Calculated properties

Calculations on Ir(hfac)(CO)₂* → Ir(hfac)(CO)* + CO* on Ir(111) with 11.2 Al atoms nm⁻² preadsorbed (1.61 nm² cell, hfac: hexafluoroacetylacetonate) with optB88-vdW//rev-vdW-DF2 (remark: the same calculation in rev-vdW-DF2 missed its lab check on clean surfaces' barriers; the surface itself rearranges; it may split as it lands; the search may have missed a lower arrangement of the layer) yield an activation barrier from the adsorbed reactant of 0.87 eV.

Calculations on the reaction Al(acac)* → Al* + acac* on Co(0001) (acac: acetylacetonate) with r2SCAN+rVV10//rev-vdW-DF2 (remark: the same calculation in rev-vdW-DF2 missed its lab check; DFT didn't follow the whole path) yield an activation barrier from the adsorbed reactant of 1.58 eV.

With r2SCAN+rVV10//rev-vdW-DF2, we obtain for the reaction AlH(acac)* → Al(acac)* + H* on Al/Cu-terminated θ-CuAl2(101) (acac: acetylacetonate) (remark: the same calculation in rev-vdW-DF2 missed its lab check) an activation barrier from the adsorbed reactant of 0.60 eV.

With r2SCAN+rVV10//rev-vdW-DF2, we obtain for the reaction RhCl(PF3)2* → RhCl(PF3)* + PF3* on Rh(111) precovered with 23.5 B per nm² (1.57 nm² cell) (remark: the same calculation in rev-vdW-DF2 missed its lab check on clean surfaces' barriers; the surface itself rearranges; a bond is so stretched that an adsorbate may be little more than its pieces; the layer rearranges into a higher form than its reference, and a lower one may exist; it may split as it lands; the layer has a lower arrangement that the search missed; the barrier may be far too high, as the path may not begin at the reactant's lowest pose; the search may have missed a lower arrangement of the layer; the slab's lower magnetic state isn't used) an activation barrier from the adsorbed reactant of 1.23 eV.